r2SCAN+rVV10 gives a surface O atom (bonded to H and Si, and to Hf of the adsorbate; level with the adsorbate-free surface's top heavy atom) beside the adsorbed product of the step O-Hf(NEtMe)3* + H → O-Hf(NEtMe)2(NMeCHMe)* + H2 (earlier: Hf(NEtMe)4 binds at O-H and loses NEtMe as HNEtMe) on α-cristobalite SiO2(101) surface with 4.9 single silanol groups per nm² (θ = 0.61 nm⁻²) (remark: the product may have lower forms) a r(O-H) of 0.97 Å, a r(O-Si) of 1.65 Å and an O–Hf bond length to the adsorbate of 2.53 Å.
r2SCAN+rVV10 predicts that a surface O atom (bonded to H and Al, and to Si of the adsorbate; 0.1 Å below the adsorbate-free surface's top heavy atom) beside intact adsorbed SiCl2 on non-crystalline Al2O3 carrying 7.2 OH per nm² of surface (θ = 0.90 nm⁻²) (remark: one small patch, and a learned potential made the glass; the surface is metastable, as it has a lower form; at best metastable, as a reacted form is lower; a bond of the surface opens) has a r(O-H) of 0.97 Å, a r(O-Al) of 1.84 Å and an O–Si bond length to the adsorbate of 1.81 Å.
r2SCAN+rVV10 gives a surface O atom (bonded to H and Hf, and to Sn of the adsorbate; donating an H bond to O; 1.7 Å below the adsorbate-free surface's top heavy atom; one of 2 alike) beside reacted Sn(NMe2)4 (turned into C8H25N4Sn (with H from the slab, on Hf and O)) on non-crystalline HfO2 carrying 6.7 OH per nm² of surface (θ = 0.84 nm⁻²) (remark: one small patch, and a learned potential made the glass; other products may be lower) a r(O-H) of 0.97 Å, a r(O-Hf) of 2.15 Å, an O–Sn bond length to the adsorbate of 2.15 Å and a H···O hydrogen-bond length (as donor) of 2.21 Å.